Computed values

At the HSE06+D3 level, HfZr2Se6 (P-31m, trigonal) (ordered P-31m structure with 33% unlike-atom pairs) shows a mean atomic volume of 25.8 Å3/atom.

At the PET-MAD-S 1.6 (machine-learned potential) level, Fr3RbCu4 (Pmmm, orthorhombic) (ε_biax = -0.5% in the (001) plane) shows a mean atomic volume of 40.0 Å3/atom.

At the DFT-PBEsol level, Mn3AuN (P-4m2, tetragonal) (ε_biax = -3% in the (110) plane) shows a reflectance R at λ = 589 nm of 56.26 %, a RI at 589 nm of 3.440, an extinction coefficient at 589 nm of 3.427, a RI at 193 nm of 1.563 and an extinction coefficient at 193 nm of 2.329.

According to DFT-PBEsol, CuO (Cmce, orthorhombic) has a DOS near E_F (about ±0.2 eV) of 0.759 states/eV per atom.

According to DFT (r2SCAN), Y4Au3Zn (P4/mmm, tetragonal) (ε_biax = -3% in the (001) plane) (remark: doubtful) has an energy difference ΔE with respect to the unstrained lattice of 17.03 meV per atom.

According to DFT-PBEsol, Sr2AsBr (R-3m) has a directional harmonic mean hole mass ⟨1/m_h*⟩⁻¹ of 0.543 m₀, a G_VRH of 18.71 GPa, a modulus of elasticity (Hill average) of 46.60 GPa, an elastic tensor component C11 of 62.48 GPa and an elastic tensor component C12 of 18.79 GPa.

At the DFT-PBEsol level, CsLaSTe (R3m, rhombohedral) shows a mean atomic volume of 36.1 Å3/atom.

At the DFT-PBEsol level, Na2HgSnSe4 (I-42m, tetragonal) shows a static relative permittivity of 18.9.